Simulation summary

Compound & Case & Theory & Remark & Result \\
\hline
aqueous cleavage of the Si-H bond of Si(OSiH3)3-H (a cluster model of silicon's native oxide) by acid hydrolysis with H3O⁺ & 3 further explicit waters, etchant at 1 mol/L, associative path & ωB97M-V/SMD//B3LYP-D4 & this method missed its lab check; probably too high, as the hydronium must stay beside the bond & ΔE$_{el}$(separated reactants → reactant complex) -26.8 kJ/mol; electronic energy of the first transition state (Si-O bond formation) relative to the separated reactants 22.0 kJ/mol; electronic energy of the intermediate adduct with respect to the isolated reactants 16.6 kJ/mol; electronic energy of the second transition state relative to the separated reactants (Si-H breaks and 2 H transfers) 73.1 kJ/mol; relative electronic energy of the product complex (separated reactants set to zero) -85.2 kJ/mol \\
hydrolysis of the Si–C bond in Si(OH)$_3$-CH$_2$SiH$_3$ (a cluster model of SiC or SiCO) by water in aqueous solution & 1 further explicit water, in pure water, direct path with no adduct & ωB97M-V/SMD//B3LYP-D4 & this method missed its lab check & ΔE$_{el}$(separated reactants → reactant complex) -36.4 kJ/mol; electronic energy of the transition state relative to the separated reactants (Si-O forms, Si-C breaks and H transfer) 158.5 kJ/mol; relative electronic energy of the product complex (separated reactants set to zero) -104.1 kJ/mol \\
aqueous cleavage of the In-O bond of In(OH)2(H2O)-OGa(OH)2(H2O) (a cluster model of an oxide of In, Ga, Zn or Sn, such as IGZO or ITO) by oxalic acid & 3 further explicit waters, etchant at 1 mol/L, a path on which the metal first binds the new group & ωB97M-V/SMD//B3LYP-D4 & this method missed its lab check; includes the metal's uptake of water; the metal may hold too few waters; forms with a further bridge, which can be much lower, were left out & ΔE$_{el}$(separated reactants → reactant complex) -81.9 kJ/mol; electronic energy of the first transition state (In-O bond formation) relative to the separated reactants -67.3 kJ/mol; ΔE$_{el}$(INT1, bond intact, new non-aqua ligand on the metal) vs. separated reactants -125.0 kJ/mol; second-intermediate electronic energy (bond not yet cleaved, incoming non-water group coordinated to the metal, zero at infinitely separated reactants) -174.3 kJ/mol; ΔE(TS3, In–O cleavage) relative to isolated reactants -110.2 kJ/mol; relative electronic energy of the product complex (separated reactants set to zero) -129.4 kJ/mol \\
H$_2$F$_3$⁻ attack on cluster-modeled low-k organosilicate (Si(OSiH$_3$)$_2$(CH$_3$)-OSiH$_3$) in water with Si-O bond rupture & 3 further explicit waters, etchant at 1 mol/L, associative path & ωB97M-V/SMD//B3LYP-D4 & this method missed its lab check & ΔE$_{el}$(separated reactants → reactant complex) -29.0 kJ/mol; electronic energy of the first transition state (Si-F bond formation) relative to the separated reactants -15.6 kJ/mol; electronic energy of the intermediate adduct with respect to the isolated reactants -18.3 kJ/mol; electronic energy of TS2 (Si–O bond cleavage and 2 H transfers) relative to separated reactants -11.9 kJ/mol; relative electronic energy of the product complex (separated reactants set to zero) -43.6 kJ/mol \\
oxidation of the Si–Si bond in the silicon cluster model SiH$_2$(OH)-Si(OH)$_3$ by HO$_2$⁻ in aqueous solution & 3 further explicit waters, etchant at 1 mol/L, multistep oxidation & ωB97M-V/SMD//B3LYP-D4 & this method missed its lab check & ΔE$_{el}$(separated reactants → reactant complex) -89.0 kJ/mol; ΔE$_{elec}$ of TS1 (Si–O formation, H transfer) vs. separated reactants -55.2 kJ/mol; electronic energy of the intermediate adduct with respect to the isolated reactants -92.8 kJ/mol; electronic energy of the second transition state relative to the separated reactants (Si-O forms, Si-Si breaks, O-O breaks and H transfer) -53.2 kJ/mol; relative electronic energy of the product complex (separated reactants set to zero) -676.5 kJ/mol \\
the aqueous cleavage of the Zn-O bond of Zn(OH)(H2O)2-OIn(OH)2(H2O) (a cluster model of an oxide of In, Ga, Zn or Sn, such as IGZO or ITO) by water & 3 further explicit waters, in pure water, hydrolysis & ωB97M-V/SMD//B3LYP-D4 & this method missed its lab check; includes the metal's uptake of water; the metal may hold too few waters; forms with a further bridge, which can be much lower, were left out & ΔE$_{el}$(separated reactants → reactant complex) -70.3 kJ/mol; TS electronic energy relative to free reactants (Zn-O bond breaking) -36.9 kJ/mol; relative electronic energy of the product complex (separated reactants set to zero) -48.9 kJ/mol \\
hydrolytic cleavage of the indium–oxygen bond of the In$_2$O$_3$ model compound In(OH)$_2$(H$_2$O)-OIn(OH)$_2$(H$_2$O) by H2O in an aqueous medium & 3 further explicit waters, in pure water, hydrolysis & ωB97M-V/SMD//B3LYP-D4 & this method missed its lab check; includes the metal's uptake of water; the metal may hold too few waters; forms with a further bridge, which can be much lower, were left out & ΔE$_{el}$(separated reactants → reactant complex) -101.8 kJ/mol; TS electronic energy relative to free reactants (In-O bond breaking) -64.2 kJ/mol; relative electronic energy of the product complex (separated reactants set to zero) -70.2 kJ/mol \\
the aqueous cleavage of the Si-Si bond of SiH-Si under the dimer of a nine-atom cage cut from Si(100) and capped with H (a cluster model of silicon) by water & 3 further explicit waters, in pure water, direct path with no adduct & ωB97M-V/SMD//B3LYP-D4 & this method missed its lab check & ΔE$_{el}$(separated reactants → reactant complex) -20.6 kJ/mol; electronic energy of the first transition state relative to the separated reactants (Si-O forms, Si-Si breaks and 2 H transfers) 83.8 kJ/mol; relative electronic energy of the bond-cleaved intermediate with a new group on the central atom (separated reactants as zero) 65.8 kJ/mol; relative electronic energy of TS2 (2 H transfers, separated reactants as zero) 81.6 kJ/mol; relative electronic energy of the product complex (separated reactants set to zero) -74.7 kJ/mol \\